At the DFT (r2SCAN) level, polar orthorhombic (Pca21) ZrO2 ((011) film, 0% biaxial strain, homogeneous switching via the tetragonal phase) (remark: not checked against measurements) shows an activation barrier for ferroelectric switching of 41.7 meV per formula unit and a half the switched polarization along c of 51.7 μC/cm2.

At the RPBE//rev-vdW-DF2 level, the reaction MoO2(acac)2* → MoO(acac)2* + O* on Mo(110) precovered with 4.6 O per nm² (1.75 nm² cell, acac: acetylacetonate) (remark: the barrier may be too high, as the path starts above the reactants' lowest state; the saddle has no imaginary mode on a rigid slab) shows a forward barrier Ea,fwd, referenced to the adsorbed reactant of 0.62 eV and an apparent activation barrier, referenced to the gas-phase reactant of -1.39 eV.

According to DD-RSH-CAM, Rh_Ge in Ge4Se3S in P-1, #2 (at the 2i position of the ordered alloy, a site surrounded by 1 S and 2 Se atoms at 2.53 Å on average) (remark: a charge may not be stable) has a lowest value of q among the stable charge states of -3 e.

According to r²SCAN + one-dimensional multiphonon theory with HSE06 coupling, C_O in A-La2O3 (spin-polarized, total moment 0 μB at charge state +4 and 1 μB at charge state +3, not the lowest-energy structure but a metastable one at charge state +3) (remark: it has rearranged away from the named sites; one charge is never the lowest (negative U); from an extrapolated curve; near or past the s-wave limit, so it only shows fast capture; depends on where the coupling is taken; such values missed their lab check badly, and real capture can be far faster) has an electron capture cross section by direct multiphonon emission at 300 K for the defect in charge state +4 of 8.2e-14 cm².

According to r²SCAN with HSE06 band edges, Ni_i in w-AlN (at the chemical-potential limit giving the lowest formation energy, Δμ(Ni) = 0 eV (elemental reference)) (remark: a lower state may be missing; not checked against measurements) has a formation energy at the VBM for charge state -2 of 16.44 eV.

According to DFT (PBEsol), the band of the bend of OH bonded to Hf (one mode per cell) at the reacting site before the step O-H* + Si2Cl6 → O-Si(SiCl3)Cl2* + HCl (SiCl3 = trichlorosilyl) on hydroxylated m-HfO2(-111) with 2.3 terminal and 2.3 bridging OH groups per nm² (computational cell 1.3 nm² in area) (remark: not checked against measurements) has an IR intensity per cell from the dynamic dipole normal to the surface of 16 km/mol.

According to DFT (r2SCAN), an O atom (bonded to 2 In and 2 Zn; 2.90 Å from the defect) at an O vacancy holding one H (charge -1; as H on metal; the missing O was bonded to 1 In and 3 Zn; nearest metals Zn at 1.9 Å, Zn at 2.1 Å, In at 2.3 Å, Zn at 2.4 Å and Zn at 2.8 Å) in amorphous In-Zn mixed oxide with a molar In-to-Zn ratio of 1:2 (remark: not checked against measurements; a learned potential made the glass; it may ionize in a larger cell; metals trap two of the electrons, and in HSE06 such forms are almost never as stable as charge +1; without the cell's charged background, about 0.2 eV higher per unit of positive charge; with the core hole its sign may differ) has an initial-state O 1s core-level binding energy shift relative to the O average in the defect-free film of -0.10 eV and a change in the atom's initial-state O 1s binding energy on introducing the defect of -0.32 eV.

According to HSE06 (partly with r²SCAN force constants) + T-matrix and Boltzmann transport, Pt_i in 4H-SiC in P6_3mc, #186 (polytype 4H, charge state 0, defect conc. 1E20/cm³) (remark: the same calculation in r2SCAN missed its lab check; from a small supercell, whose images affect the defect strongly) has a lattice thermal conductivity perpendicular to the c axis at 300 K of 98.4 W/m-K and a c-axis lattice thermal conductivity κL at 300 K of 99.1 W/m-K.

At the TASK level, a vacancy on the Si site with added H near the Si4O5N2/Si(001) interface (distance from interface 1 into the Si: 1.0 Å) (remark: one site in one model; one charge is only metastable; the passivant doesn't stay bonded at the defect; the defect moves or rebonds away from this site; the same calculation in HSE06 missed its lab check) shows an energy of the +2/+1 charge transition level above the valence-band maximum of silicon of -2.16 eV.

According to harmonic transition-state theory on rev-vdW-DF2, Ir(CH2CHCH2)3* dissociation into Ir(CH2CHCH2)2* and CH2CHCH2* on H-precovered Ir(211) (5.5 H/nm²) (slab area 1.82 × 10⁻¹⁴ cm² per cell) (remark: this method missed its lab check on clean surfaces' barriers; may be too fast, as any rise to the separated fragments isn't counted) has a log10(k1/s⁻¹), forward step, T = 200 °C of 10.2, a log10(k1/s⁻¹), forward step, T = 300 °C of 10.7 and a log10(k1/s⁻¹), forward step, T = 400 °C of 11.0.

According to optB88-vdW//rev-vdW-DF2, the reaction AlH(CH2CHCH2)* → AlH* + CH2CHCH2* on Al-terminated NiAl(100) (remark: this method puts whole depositions too far uphill) has a ΔE_rxn (species adsorbed separately) of -0.76 eV.

At the hybrid DFT (HSE06) level, B_N in anosovite-type Ta3N5 (Wyckoff position 4c, 4-fold coordinated by Ta, mean distance 2.14 Å, elemental reservoirs) (remark: a lower state may be missing; not checked against measurements) shows a formation energy at the VBM for charge state +4 of -4.50 eV.

According to DFT (r2SCAN), GaAs (F-43m) with Sn on 3.12% of the As sites (6.9×10²⁰ cm⁻³) (periodic array of neutral dopants, at the undoped r2SCAN lattice, no spin-orbit coupling) (remark: not checked against measurements) has a rigid-band EV − EF of the undoped host at the same hole density of 0.225 eV and a N(EF) of the undoped host with rigid bands at the same hole concentration of 4.7e+21 per eV per cm³.

According to DD-r²SCAN, N_O in sapphire (Al2O3) (total spin moment of 1 μB in the +4 charge state and 0 μB in the +3 charge state) (remark: it has rearranged away from the named sites; the same atoms are lower as another defect; an unsure charge correction; such values missed their lab check) has a reorganisation energy λ for q = +4, starting at the q = +3 equilibrium geometry of 1.90 eV, a SHR in charge state +4, from the geometry of charge state +3 of 29, an accepting-mode phonon energy ħΩ for charge state +4, along the +4/+3 configuration coordinate of 60 meV, a reorganisation energy λ for q = +3, starting at the q = +4 equilibrium geometry of 2.01 eV, a SHR in charge state +3, from the geometry of charge state +4 of 30 and an accepting-mode phonon energy ħΩ for charge state +3, along the +4/+3 configuration coordinate of 61 meV.

At the DFT (r2SCAN) level, a Zn atom (bonded to 3 O; 3.94 Å from the defect) at an O vacancy (charge +2; the missing O was bonded to 3 In; nearest metals In at 2.1 Å, In at 2.2 Å, In at 2.4 Å, Ga at 3.2 Å and In at 3.3 Å) in amorphous InGaZnO4 (remark: not checked against measurements; a learned potential made the glass; without the cell's charged background, about 0.2 eV higher per unit of positive charge; with the core hole its sign may differ) shows an initial-state Zn 1s core-level binding energy shift relative to the Zn average in the defect-free film of 0.91 eV and a change in the atom's initial-state Zn 1s binding energy on introducing the defect of 0.11 eV.

According to hybrid DFT (HSE06), Ni_Ge in diamond-cubic Ge in Fd-3m, #227 (energetically preferred configuration in each charge state) has a defect relaxation volume in charge state -2 at EF = E_VBM of -2.4 Å³, a V_rel (q = -2, EF = CBM) of -18.7 Å³, a (dE_f/dε_∥)_min over orientations, (001) biaxial strain, tension positive, q = -2, EF = E_VBM of -19 meV/%, a (dE_f/dε_∥)_max over orientations, (001) biaxial strain, tension positive, q = -2, EF = E_VBM of 31 meV/%, a strain derivative of the defect formation energy for uniaxial stress along [110] (tensile strain positive), charge state -2, EF at the VBM, minimum over defect orientations of -45 meV/% and a formation energy change per unit tensile strain under [110] uniaxial stress, highest value over orientations, q = -2, EF at the valence band maximum of 26 meV/%.

At the RPBE level, lateral Zr diffusion within the coincidence-lattice interface of Cu(111) on N-terminated TiN(111) (periodic interface cell with 4:3 surface cells, 30° between the lattices, TiN strain -2.4% × -2.4%) (remark: the same calculation in r2SCAN missed its lab check; an idealized interface; may depend on the cell's width) shows an energy of the segregated solute minus that at its most stable site in bulk Cu of -2.96 eV.

According to rev-vdW-DF2, the reaction Rh(acac)(cod)* → Rh(cyclo[CH2CH2CHCHCH2CHCHCH])(acac)* + H* on Rh(211) precovered with 11.2 B per nm² (1.78 nm² cell, acac: acetylacetonate, cod: 1,5-cyclooctadiene) (remark: this method missed its lab check on clean surfaces' barriers; the surface itself rearranges; the barrier may be far too high, as the path may not begin at the reactant's lowest pose) has a forward barrier Ea,fwd, referenced to the adsorbed reactant of 0.86 eV.

According to HISS, Fe_Ti in anatase (TiO2) (total spin moment of 4 μB in the 0 charge state and 5 μB in the -1 charge state) (remark: such values missed their lab check) has a FWHM at 0 K of the luminescence from electron capture by a centre of charge 0 of 0.66 eV.

According to r²SCAN+rVV10, polar orthorhombic (Pca21) HfO2 with Er on 6.25% of the cation sites and compensating vacancies on 1.56% of the O sites ((111) film at 0% biaxial strain, one quasi-random Hf30Er2O63 cell, uniform polarization reversal through the tetragonal structure) (remark: 4f levels left out) has a cell volume per cation at the saddle point of 33.37 Å³ and a calculated band gap (at the transition state) of 4.29 eV.

At the HSE06+D3(BJ)//r²SCAN+rVV10 level, one gallium atom adsorbed on a 1T-phase ZrS2 monolayer (remark: the same calculation in r2SCAN+rVV10 missed its lab check on metal adatoms; D3's coefficients switch near this geometry; the program warned about an electronic state; may depend on the cell and k-mesh) shows an adatom adsorption energy, E_ads = E(slab+atom) − E(slab) − E(atom) of -2.466 eV.

According to RPBE//r²SCAN+rVV10, the reaction HF(g) → HF(surface, split or whole) on HF-adsorbed hydroxylated β-Ga2O3(010) (2.9 HF/nm² on a surface with 5.8 terminal and 5.8 bridging OH/nm²) (periodic surface cell, 1.37 nm² in area) (remark: not checked against measurements; the starting surface has a lower form) has a mean energy change of the reaction on going from zero to this coverage of -0.68 eV and an avg. reaction energy, initial coverage 1.5 nm⁻², final coverage as stated of -0.63 eV.

At the LAK with a full core hole on r²SCAN geometries level, an O atom (neighbours Ga at 1.83 Å (which has 4 O), Zn at 1.97 Å (4 O), Zn at 2.07 Å (4 O), Zn at 2.31 Å (4 O)) in amorphous Ga-Zn oxide (Ga:Zn = 1:1) (defect-free, quenched sample 3, 1 eV broadening, energy scale calibrated to ZnO's measured peak) (remark: such values missed their lab check; a learned potential made the glass) shows an O K-edge XANES onset energy at σ = 0.25 Mb of 532.20 eV, an O K-edge XAS centroid (528–548 eV) of 538.39 eV, an E_peak (O K-edge XAS, peak 1 of 2) of 533.9 eV and an energy position of oxygen K-edge XANES peak 2 of 2 of 537.5 eV.

At the transition-state theory on r²SCAN+rVV10 level, a single adatom of Bi at a step of type A (square microfacet) on Zn(0001) (remark: this method missed its lab check on barriers; only a scale, as the barrier is under 3 kT) shows a terrace diffusion hop rate per path at 250 °C of 1.5e+11 s⁻¹ and a terrace diffusion hop rate per path at 400 °C of 2.5e+11 s⁻¹.

According to r²SCAN+rVV10, single P atom on free-standing 1H-WS2 (monolayer), two S vacancies, one per face, at the shortest possible distance (remark: r2SCAN+rVV10 missed the one such barrier measured; bonds of the sheet break open; only between two bound sites, not for getting free; leaving the opening costs more) has a through-sheet diffusion barrier measured from the landing position of 2.42 eV.

According to DFT (r2SCAN), Ru on Zr's site in PbZrO3 in Pbam has a Bader charge of the Ru atom in charge state -2 of 1.19 e.

At the B3LYP-D4/C-PCM level, the second transition state in the aqueous cleavage of the Si-O bond of SiF-O at a bridgehead of the cage Si(OSiH2O)3SiH (a cluster model of SiO2) by F⁻ (3 further explicit waters, etchant at 1 mol/L, associative path; at this point: Si-O breaks) shows a silicon–oxygen separation along the bond to the leaving group of 2.306 Å and an imaginary frequency (absolute value) of 191 cm^-1.

At the HSE06-D3(BJ)//r²SCAN+rVV10 level, the reaction SiH2(NEt2)2 → SiH2(NEt2)* + NEt2* (dissociative adsorption) on bare α-quartz SiO2(0001), closed by siloxane bridges (1.44 nm² cell) (remark: another bond may react more easily; may be largely strain; one edge is a state of the slab's back) shows a calculated gap between the highest occupied and lowest unoccupied levels of the thin slab bearing the adsorbed products (surface states included) of 4.58 eV.

At the hybrid DFT (HSE06) level, a regular Ge-Ge bond with added 2 H near the interface of nitrided GeO2 on Ge(001) (1.1 Å into the Ge from interface 2) (remark: one site in one model) shows a total spin magnetic moment (q = +1) of 1 Bohr magnetons and a largest Hirshfeld atomic magnetic moment, on Ge, in charge state +1 of 0.41 Bohr magnetons.

At the DFT (r2SCAN) level, an In atom (bonded to 6 O; 3.00 Å from the defect) at an O vacancy holding one H (charge -1; as H on metal; the missing O was bonded to 1 In and 2 Ga; nearest metals Ga at 1.7 Å, Ga at 1.9 Å, In at 1.9 Å, In at 3.2 Å and In at 3.3 Å) in amorphous In-Ga mixed oxide with a molar In-to-Ga ratio of 2:1 (remark: not checked against measurements; a learned potential made the glass; it may ionize in a larger cell; metals trap two of the electrons, and in HSE06 such forms are almost never as stable as charge +1; without the cell's charged background, about 0.2 eV higher per unit of positive charge; with the core hole its sign may differ) shows an initial-state In 1s core-level binding energy shift relative to the In average in the defect-free film of 0.10 eV and a change in the atom's initial-state In 1s binding energy on introducing the defect of -0.07 eV.

According to r²SCAN with semicore states, a Ga atom (bonded to 4 O at 1.82 to 1.89 Å) (the 2nd highest in coupling of 5 such) in amorphous In-Ga mixed oxide with a molar In-to-Ga ratio of 1:5 (pristine, quenched model 6) (remark: such values missed their lab check; a learned potential made the glass) has a C_Q (e²qQ/h) of ⁷¹Ga of 11.4 MHz.

According to DFT (r2SCAN), Zr substitution for Cu at the (101)[010] symmetric tilt GB in CuAl2 (θ phase) (solute on the Cu site 0.2 Å away from the interface plane, boundary area of 0.92 nm² per solute atom) (remark: not checked against measurements; a lower structure of the clean boundary exists; a lower, rearranged form isn't counted; may depend strongly on the coverage; the solute relaxes over 1 Å off that site) has an E_seg relative to a substitutional site in bulk CuAl2 (negative if bound) of -1.16 eV.